DFT results

1. Rb2PdPtO4 (space group Pm, #6), neutral Rb vacancy (V_Rb) (next to 6 O and 3 Pt), 32-atom simulation cell, with respect to the elemental phases: r2SCAN-L (remark: doubtful: it includes the strain energy of another functional's geometry) E_f 3.41 eV
2. Bi4Sb2SeTe8 (space group Cm, #8), two-dimensional crystal, 1 ML: DFT-LDA (remark: doubtful) VBM depth below vacuum 5.31 eV
3. Ba2SrFe2SnO9 (space group P-3m1, #164): r2SCAN meta-GGA D_calc 6.499 g/cm^3, mean NN distance 2.118 Å, unit-cell parameter a 5.620 Å, unit cell dimension c 6.881 Å, mean separation ⟨d⟩ between strontium and its 12 closest neighbors 2.782 Å, mean separation ⟨d⟩ between barium and its 12 closest neighbors 2.825 Å
4. Nb3WO6 (space group P1): SG4 density of states within about 0.4 eV of the Fermi energy 0.620 states/eV per atom
5. iron thioindate (FeIn2S4) (space group I-42m, #121), neutral Fe vacancy (V_Fe), 35-atom simulation cell, with respect to the elemental phases: DFT (PBEsol) E_f 1.20 eV
6. (100) RbAuSeS2 surface (space group C2/c, #15), t_film = 12.1 Å: DFT-LDA (remark: doubtful: the cells may differ in a second way, such as a distortion that only some of them made, so their differences needn't come from the stated change) VBM depth below vacuum 5.13 eV
7. HfSn4S9Se, neutral S vacancy (site 2 of 9) in a sheet, 30-atom cell: N12-SX VBM depth below vacuum 5.83 eV
8. RbAgInCl6 (space group C2, #5): r2SCAN+D3(BJ)-ATM average volume per atom 30.4 Å³/atom
9. Ca4O3F2 (space group C2/m, #12): r2SCAN meta-GGA average volume per atom 15.3 Å³/atom
10. Ti3NbN4 (space group Pm-3m, #221), Bi dopant on a Nb site (Bi_Nb), 1 in every 4 substituted: HSE06 hybrid DFT density of states within about 0.4 eV of the Fermi energy 0.290 states/eV per atom
11. RuPdGaAl (space group F-43m, #216), Sn dopant on a Ga site (Sn_Ga), 1 in every 8 substituted: r2SCAN meta-GGA density of states within about 0.4 eV of the Fermi energy 0.388 states/eV per atom
12. BaLa3Ag4 (space group P4/mmm, #123): HSE06 hybrid DFT density of states within about 0.4 eV of the Fermi energy 0.731 states/eV per atom
13. MgZn2CdO4 (space group Pmmm): SevenNet-0 (machine-learned potential) enthalpy of formation -1.57 eV atom⁻¹
14. CaSc2SiN4 (space group Cmcm, #63), neutral Ca vacancy (V_Ca), 48-atom simulation cell, with respect to the elemental phases: DFT (PBEsol) E_f 5.79 eV
15. Ca2NbN3 (space group C2/c), (001) surface, 5.3 Å film: DFT (PBEsol) VBM depth below vacuum 3.48 eV
16. (001) RbCuTe3 surface (space group C2/c, #15), t_film = 11.5 Å: vdW-DF3-opt2 work function 4.91 eV